DFT results

DFT (PBE) predicts that Li<sub>i</sub><sup>0</sup> in MgCdZnO<sub>3</sub> in P3m1 (24-atom host supercell) has a calculated widest band gap in the vicinity of the Fermi level of 0.897 eV and a calculated ε(lowest unoccupied) − ε(highest occupied) of 0.000 eV.
rev-vdW-DF2 predicts that Va<sub>S</sub><sup>0</sup> (site 1 of 4) in WMo<sub>3</sub>S<sub>8</sub> in Pmm2 (24-atom host supercell) has a calculated widest band gap in the vicinity of the Fermi level of 0.417 eV and a calculated ε(lowest unoccupied) − ε(highest occupied) of 0.417 eV.
r2SCAN+D3(BJ) predicts that HgZnS<sub>2</sub> in P6<sub>3</sub>mc has a calculated widest band gap in the vicinity of the Fermi level of 0.822 eV and a calculated ε(lowest unoccupied) − ε(highest occupied) of 0.822 eV.
HSE06@PBE gives Zr<sub>Hf</sub><sup>0</sup> (site 2 of 2) in Hf<sub>3</sub>ZrO<sub>8</sub> in I-42m (24-atom host supercell) a calculated widest band gap in the vicinity of the Fermi level of 6.338 eV and a calculated ε(lowest unoccupied) − ε(highest occupied) of 6.338 eV.
r2SCAN meta-GGA predicts that a neutral In vacancy (site 1 of 2) in bixbyite In2O3 in Ia-3 (40-atom cell) has a calculated widest band gap in the vicinity of the Fermi level of 1.160 eV and a calculated ε(lowest unoccupied) − ε(highest occupied) of 0.000 eV. Experiment gives undoped In2O3 (cubic, Ia-3) a band gap of 2.8 eV (direct).
HSE06@PBE predicts that a neutral S vacancy in a sheet of GaS (36-atom cell) has a calculated widest band gap in the vicinity of the Fermi level of 1.484 eV and a calculated ε(lowest unoccupied) − ε(highest occupied) of 1.484 eV.
DFT (PBE) gives AlGa<sub>3</sub>AsP<sub>3</sub> in R3m a calculated widest band gap in the vicinity of the Fermi level of 1.317 eV and a calculated ε(lowest unoccupied) − ε(highest occupied) of 1.317 eV.
DFT (PBEsol) gives Sn<sub>Ga</sub> in GaAlN<sub>2</sub> in Pmn2<sub>1</sub> (substituted fraction x = 1/8) a calculated widest band gap in the vicinity of the Fermi level of 2.335 eV and a calculated ε(lowest unoccupied) − ε(highest occupied) of 0.000 eV.
DFT (PBEsol) gives Va<sub>O</sub><sup>0</sup> (next to 2 Ti) in BaTiO<sub>3</sub> in Amm2 (30-atom host supercell) (remark: doubtful) a calculated widest band gap in the vicinity of the Fermi level of 1.946 eV. Experimentally, BaTiO3 (P4mm) has a band gap of 3.1 eV (undoped, approximate).
HSE06@PBE predicts that S<sub>Ge</sub><sup>0</sup> in GeS<sub>2</sub> in I-42d (24-atom host supercell) has a calculated widest band gap in the vicinity of the Fermi level of 1.626 eV and a calculated ε(lowest unoccupied) − ε(highest occupied) of 1.626 eV. Experiment gives undoped GeS2 (amorphous) an optical gap of 3.2 eV (298 K, approximate).
DFT (PBEsol) gives anatase HfO<sub>2</sub> a calculated widest band gap in the vicinity of the Fermi level of 4.278 eV and a calculated ε(lowest unoccupied) − ε(highest occupied) of 4.278 eV. When HfO2 (phase not stated) is measured, the band gap is 5.9 eV.
PBE+U gives Cl<sub>O</sub> in SrCu<sub>2</sub>O<sub>2</sub> in Fddd (substituted fraction x = 1/12) (remark: doubtful: the moment doesn't fit the electron count, so bands are partly filled on this k-mesh) a calculated widest band gap in the vicinity of the Fermi level of 1.020 eV and a calculated ε(lowest unoccupied) − ε(highest occupied) of 0.000 eV. When undoped SrCu2O2 (phase not stated) is measured, the band gap is 3.3 eV (direct).